## clean W(110) surface, HfCl4 adsorbed on a full inhibitor layer of trimethylamine (bound by NMe3 → C3H8N* + ½ H2; 3.4 per nm²), less one molecule per cell,, 1.48 nm² cell
rev-vdW-DF2//r²SCAN+rVV10 results
remark: not checked against measurements
molecular adsorption energy (negative if bound): -0.48 eV

## wurtzite-structure Al0.83Sc0.17N with 8.33% of its cation sites occupied by Gd, stress-free, one quasi-random Al36Sc8Gd4N48 cell, lowest unconstrained path found for polarization reversal in 48 formula units
HSE06 on r²SCAN+rVV10 geometries results
remark: 4f levels left out
theoretical band gap (at the transition state): 3.9 eV

## H-transfer step from adsorbed CCHCHCHCHO to the Rh(211) surface, CCHCHCHCHO* → CCHCHCHCO* + H*
harmonic transition-state theory on rev-vdW-DF2 results
remark: this method missed its lab check on barriers
log10 of the forward rate constant in s⁻¹ (200 °C): 8.6
log10 of the forward rate constant in s⁻¹ (300 °C): 9.4
log10 of the forward rate constant in s⁻¹ (400 °C): 10.0
log10 of the backward rate constant in s⁻¹ (300 °C, per site at unit coverages): 5.6

## orthorhombic tantalum(V) nitride, F_i
DD-RSH-CAM results
remark: a lower state may be missing; the guest may have taken a host atom's site; this method missed its lab check
transition level above valence band (+3/+1): 1.00 eV
transition level below conduction band (+3/+1): 1.30 eV
transition level above valence band (+1/-1): 1.42 eV
transition level below conduction band (+1/-1): 0.88 eV

## free-standing (100) slab of antipolar orthorhombic (Pbca) Hf0.5Zr0.5O2 with 6 cation layers, indexed on a 10.0 × 5.2 × 5.1 Å cell, Hf and Zr in alternate planes, with 3 H2O taken up on each face per 27 Å² cell
LDA on r²SCAN+rVV10 geometries results
remark: the same calculation in r2SCAN+rVV10 missed its lab check
surface energy (mean of both faces, relative to the crystal and free H2O at 0 K): -1.0 J/m2
energy change from the bare film (per H2O taken up, negative if favorable): -1.693 eV

## SiH(NMe2)3 adsorbed on β-Si3N4(0001) with 6.0 F and 6.0 NH per nm², coverage 0.67 per nm², intact
ωB97M-V//r²SCAN+rVV10 results
remark: not checked against measurements
adsorption energy (negative if bound): -0.77 eV

## organosilicate glass (SiCOH) with 25% of its bridges as Si-CH2-Si (Si32C16O48H32 model), one Ne atom, at one cell's bottleneck, in a ring of 8 Si, 2 C and 6 O atoms, centred 1.51 Å from the nearest atom of the undisturbed glass, closest contact Ne to H 2.34 Å
r²SCAN on r²SCAN+rVV10 geometries results
remark: not checked against measurements; the glass is a bond-switching model
barrier to permeation (highest point of the easiest path through the glass, relative to the free gas): 0.27 eV
barrier to diffusion (highest point of the easiest path through the glass, relative to the lowest site): 0.33 eV

## clean Mo(110) surface, reaction GaMe3 → C3H8Ga* + H* (by C-H scission; GaMe3 = trimethylgallium) at a full inhibitor layer of (dimethylamino)trimethylsilane (bound by SiMe3(NMe2) → SiC5H14N* + ½ H2; 2.0 per nm²), 1.54 nm² cell, gas at 10 Pa
transition-state theory on rev-vdW-DF2//r²SCAN+rVV10 results
remark: not checked against measurements; from a constrained structure, not a true saddle; other bonds change too; the inhibitors move aside, over an unknown barrier; the top may be a constrained point on the way into the layer; with estimated vibrations
log10 of the net rate per site in s⁻¹, ignoring competing reactions (150 °C): -6.0
log10 of the net rate per site in s⁻¹, ignoring competing reactions (250 °C): -4.9
log10 of the net rate per site in s⁻¹, ignoring competing reactions (350 °C): -4.1

## non-crystalline In-Zn oxide of metal composition In:Zn = 1:1, In atom (bonded to 6 O at 2.10 to 2.26 Å), defect-free, quenched sample 4
LAK on r²SCAN geometries results
remark: such values missed their lab check, which had only other elements; a learned potential made the glass
quadrupole coupling C_Q of ¹¹⁵In: 137 MHz

## Σ75 (3 -4 0)/(2 -11 10) asymmetric GB (52.2°) of CsCl-type IrAl with Al occupying Ir sites, lowest arrangement found, 5.95 antisite atoms per nm²
GGA-PBEsol results
remark: not checked against measurements; a lower structure may exist
segregation energy from a substitutional site in bulk IrAl (negative if bound) (mean per antisite atom): -1.79 eV

## rock-salt magnesium oxide, C_O, charge +4, C relaxed off the site, like an interstitial beside a vacancy, no free-carrier scattering, 1e20 defects/cm³
PBEsol (partly with r²SCAN force constants) + T-matrix and Boltzmann transport results
remark: the same calculation in r2SCAN missed its lab check on dopants that give free carriers; the defect's scattering is probably a little low
lattice thermal conductivity at 200 K: 43.4 W/(m K)
lattice thermal conductivity at 400 K: 25.5 W/(m K)
lattice thermal conductivity at 600 K: 18.0 W/(m K)

## disordered RuO2 layer on Ru(0001), with 3.8 OH per nm² (a model of ruthenium's native oxide), (dimethylamino)trimethylsilane adsorbed, 1.57 nm² cell
r²SCAN+rVV10 results
remark: includes a change of the surface's moments; includes a rearrangement of the surface; one patch of a glass that a learned potential made
change in the cell's dipole moment on adsorption (positive if its positive end points outward): 0.87 e Å
change in work function on adsorption: -1.00 eV
zero-point correction to the adsorption energy: 0.12 eV
harmonic entropy of adsorption (250 °C, 1 bar): -223 J/(mol K)